Computed values

[LDA] NaSbO3 [Pm-3m]: density of states within about 0.2 eV of the Fermi energy = 0.172 states/eV per atom
[revPBE] body-centered tetragonal indium metal: density of states within about 0.2 eV of the Fermi energy = 0.475 states/eV per atom, mean Fermi speed = 14.16 10⁵ m/s
[PW91] Al4NiRhRu2 [R-3m, No. 166], -3% uniaxial strain along [0001], other dimensions held: density of states within about 0.2 eV of the Fermi energy = 0.186 states/eV per atom, E_strain = 14.16 meV atom⁻¹, uniaxial stress σ (positive in tension) = -11.99 GPa
[LDA (VWN)] Re3C [Cmcm, No. 63]: density of states within about 0.2 eV of the Fermi energy = 0.270 states/eV per atom
[LAK] Ni4PtCoFe2 [Pmmm, No. 47], +0.75% shear strain between [100] and [010]: density of states within about 0.2 eV of the Fermi energy = 0.325 states/eV per atom, electron spin polarization in an energy window around EF = -24.90 %, largest single-site spin moment (m_max) = 3.212 μ_B
[RPBE] AlFeLa2O6 [P4/mmm, No. 123], at 6 GPa: density of states within about 0.2 eV of the Fermi energy = 0.267 states/eV per atom, electron spin polarization in an energy window around EF = -56.26 %
[SCAN] Ti4H5 [P-42m, No. 111]: density of states within about 0.2 eV of the Fermi energy = 0.530 states/eV per atom
[optB88-vdW] SnHfTe4 [P2/m, No. 10]: density of states within about 0.2 eV of the Fermi energy = 0.486 states/eV per atom